Computed values

formula & space group & case & functional & remark & result \\
\hline
PdBaSiGe2 & Fmm2 & - & r²SCAN & - & cell volume per atom 21 Å³ per atom \\
ZnAgCuSiS4 & I-4 & - & PBEsol & - & lowest zone-center optical phonon frequency (negative if imaginary) 61.38 cm-1 \\
Cu2AgSbTe4 & I-42m & - & r²SCAN & without LO-TO splitting & highest phonon wavenumber at q = 0 (without LO–TO splitting) 172 cm-1 \\
Ba2SSe & R-3m & - & HSE06 & - & cell volume per atom 35 Å³ per atom \\
NaK3Cs2H4F2 & C2 & +1% biaxial strain in the (001) plane & r²SCAN & - & E_strain 0.441 meV/atom; avg. in-plane stress (+ = tension) 0.296 GPa \\
CaMgO2 & Pmmn & - & rigid-ion Morse (force field) & - & cell volume per atom 12 Å³ per atom \\
TaFeBa2O6 & Fm-3m & - & HSE06 & not the ground state; without LO-TO splitting & highest phonon wavenumber at q = 0 (without LO–TO splitting) 809 cm-1 \\
IrSb & P63/mmc & +1.2% uniaxial strain along [1-100] & HSE06 & - & cell volume per atom 19 Å³ per atom \\
Ge3Si6C & Cm & -1.5% uniaxial strain along [001] & r²SCAN & - & distance from C to its farthest first-shell neighbor 2.168 Å; mean lateral strain ε_lat 0.260 % \\
ZnCdMg2Se4 & Amm2 & - & PBEsol & - & lowest zone-center optical phonon frequency (negative if imaginary) 36.41 cm-1; mean clamped-ion dielectric constant 5.997; lattice thermal conductivity (κxx + κyy + κzz)/3 at 300 K 6.145 W m-1 K-1; average κL at 300 K (isotopically pure) 6.349 W m-1 K-1; static refractive index n(0) averaged over directions 2.449 \\
Ge3P4 & P-43m & - & MS2 & doubtful: it includes the strain energy of another functional's geometry & formation enthalpy 0.0 eV atom⁻¹ \\
Zn3PbS4 & P-43m & - & r²SCAN & - & lowest zone-center optical phonon frequency (negative if imaginary) 57.80 cm-1 \\
CaAuLi & Imm2 & at 6 GPa & LDA & - & cell volume per atom 18 Å³ per atom \\
Sn3ZrSe8 & P2/m & on the lattice of VSn3Se8 & r²SCAN+D3(BJ) & - & lowest zone-center optical phonon frequency (negative if imaginary) 28.05 cm-1 \\
Ag2ScSi2 & I4/mmm & - & PBEsol & - & lowest zone-center optical phonon frequency (negative if imaginary) 81.69 cm-1 \\
Sr2InO3F & P4/nmm & - & r²SCAN & - & calculated Eg 2.7 eV \\
Bi2SSe2 & R-3m & - & rVV10 & doubtful: the gap is so narrow that the bands may be crossed or inverted & calculated Eg 0.1 eV \\
Ag2LaSrAs2 & P-3m1 & - & PBEsol & - & density of states within about 0.2 eV of the Fermi energy 0.389 states/eV per atom; shear modulus (VRH average) 35.42 GPa; E_Hill 90.25 GPa; elastic stiffness coefficient c11 140.3 GPa; elastic stiffness coefficient c12 54.77 GPa; elastic stiffness coefficient c13 42.74 GPa \\
Zn2MgBeS4 & P-42m & - & BEEF-vdW & - & cell volume per atom 19 Å³ per atom \\
CaLaPt4 & F-43m & - & r²SCAN & - & formation enthalpy -1.1 eV atom⁻¹ \\
MgPb6Se7 & I4/mmm & - & PBEsol & - & formation enthalpy -0.6 eV atom⁻¹ \\
Cs2Na2ZrS3Se & P1 & - & r²SCAN & - & conduction-band effective mass 0.65 m_0 \\
Nb4Zr & C2/m & - & HSEsol & - & cell volume per atom 18 Å³ per atom \\
Na2HgCl4 & Cmmm & - & PBEsol & - & ΘD (elastic) 178.7 K \\